Computed values

WOI adsorbed on W(110) by optB88-vdW//rev-vdW-DF2 (remark: the same calculation in rev-vdW-DF2 missed its lab check on binding energies) => adsorption Gibbs free energy ΔG_ads(T, p) at T = 200 °C and p = 10 Pa, harmonic approximation -5.30 eV, adsorption Gibbs free energy ΔG_ads(T, p) at T = 300 °C and p = 10 Pa, harmonic approximation -4.99 eV, adsorption Gibbs free energy ΔG_ads(T, p) at T = 400 °C and p = 10 Pa, harmonic approximation -4.69 eV
gas-phase silylation reaction MoI4 + SiH4 → Mo(SiH3)I3 + HI by transition-state theory with Eckart tunneling on ωB97M-V//ωB97X-D3(BJ) (remark: not checked against measurements) => log10 of the per-collision reaction probability at 100 °C in the high-pressure limit -20.3, log10 of the per-collision reaction probability at 200 °C in the high-pressure limit -16.5, log10 of the per-collision reaction probability at 300 °C in the high-pressure limit -14.0, log10 of the per-collision reaction probability at 400 °C in the high-pressure limit -12.3
HF/β-Si3N4(0001) adsorption system with site densities of 6.0 per nm² for OH and 6.0 per nm² for NH, molecular adsorbate, areal density 0.67 nm⁻² by RPA+rSE@PBEsol//r2SCAN+rVV10 (remark: not checked against measurements; the surface is metastable, as it has a lower form) => binding energy to the surface (negative if bound) -0.50 eV
calcium monosilicide [Cmcm], 0.2 atomic percent excess silicon by r2SCAN + transition-state theory with r2SCAN vibrations (remark: this method missed its lab check on diffusion in compounds; uses lower magnetic states in which it wasn't relaxed; a lower path may exist) => Ea of the formula-unit net-transport diffusivity (not tracer) at 300 °C, ∥ b 1.50 eV, log10 Db of whole formula units (Db in cm²/s, net transport along b, not tracer) at 100 °C -23.8, log10 Db of whole formula units (Db in cm²/s, net transport along b, not tracer) at 300 °C -16.7, log10 Db of whole formula units (Db in cm²/s, net transport along b, not tracer) at 400 °C -14.8, D0 for net transport of whole formula units (not tracer), ∥ b 0.0003 cm²/s, activation volume of the effective mass-transport diffusion coefficient of complete formula units, non-tracer, ∥ b 1.25 atomic volumes
the reaction (CH3)3CNH* → (CH3)3CN* + H* on Si-terminated Mo5Si3(110) by rev-vdW-DF2 => N–H distance in the transition state, breaking bond 1.52 Å, transition-state imaginary-mode wavenumber with immobile slab atoms, sign dropped 1218 cm^-1, net atomic Bader charges summed over the adsorbate in the transition state -0.94 e, ΔZPE‡ (forward) -0.20 eV
clean Ru(0001), dicarbonyl(cyclopentadienyl)cobalt adsorbed on a full inhibitor layer of butanethiol (bound by BuSH → C4H9S* + ½ H2; 5.7 per nm²), cell footprint 1.57 nm², gas pressure set to 10 Pa by transition-state theory on rev-vdW-DF2//r2SCAN+rVV10 (remark: not checked against measurements; with estimated vibrations) => log10 θ_mol,eq (fractional, non-reactive) at 250 °C -10.9
SiO2 on Si(001) (model 2), O atom (bonded to 2 Si at 1.62 to 1.64 Å with an angle of 137°; 2.7 Å from the defect's centre; 0.6 Å into the amorphous SiO2 from the interface) at interstitial H (charge +1; 1.9 Å into the Si from the interface) in a stack by HSE06 ΔSCF (remark: atoms' shifts narrowly missed their lab check; one small model of the interface) => O 1s core-level shift (CLS) referenced to the same atom in the defect-free cell 0.89 eV
gaseous Si(SiH3)⁻, triplet, anion of: (silyl)silicon by ωB97X-D3(BJ) => zero point energy (ZPE) 0.643 eV, lowest vibrational frequency in the harmonic approximation 415 cm^-1, harmonic wavenumber of the highest-frequency mode 2080 cm^-1
hydroxylated m-ZrO2(-111) surface (4.5 bridging OH/nm²), reaction O-H* + Hf(NMe2)4 → O-Hf(NMe2)3* + HNMe2 (Hf(NMe2)4 = tetrakis(dimethylamido)hafnium) at a full inhibitor layer of butanethiol (bound by BuSH + OH* → C4H9S* + H2O; 3.0 per nm²), A = 1.33 nm² per cell by ωB97M-V//r2SCAN+rVV10 (remark: not checked against measurements) => saddle-point energy relative to the isolated reactants 0.09 eV, transition-state energy relative to the adsorbed state 1.26 eV, ΔETS = ETS(with inhibitor) − ETS(without inhibitor), best site on each surface 2.72 eV, adsorbed-product state energy with respect to the isolated reactants -0.95 eV, reaction energy from the separated reactants to the separated products -0.70 eV
gas-phase dissociation BiMe3⁺ → BiMe2⁺ + CH3 by ωB97M-V//ωB97X-D3(BJ) (remark: not checked against measurements) => reaction energy for dissociation at 0 K 1.35 eV
gas-phase ligand exchange Mo(CH2CHCH2)Cp(CO)2 + AlH3 → MoH(CH2CHCH2)(CO)2 + AlH2Cp by ωB97M-V//ωB97X-D3(BJ) => Eckart tunneling coefficient of the highest-lying transition state at 100 °C 1, Eckart tunneling coefficient of the highest-lying transition state at 200 °C 1, Eckart tunneling coefficient of the highest-lying transition state at 300 °C 1, Eckart tunneling coefficient of the highest-lying transition state at 400 °C 1
bare Rh(111), Cl atom (bonded to Si; one of 2 alike) of intact adsorbed Si2Cl6, coverage 1.01 per nm² by r2SCAN ΔSCF on r2SCAN+rVV10 geometries (remark: its lab check passed, but had no case like this; at best metastable, as a reacted form is lower; a charge-transfer final state, so the main line may lie higher) => chlorine 2p3/2 electron binding energy below the Fermi level after calibration against a single experimental peak 199.80 eV